Ag2HgSiS2Te2 (Fmm2) by r²SCAN+SOC → mean atomic volume 27.2 Å3/atom